First-principles data

At the PBE level, In2GaAlO6 in P-6m2 shows a calculated bandgap energy of 1.7 eV.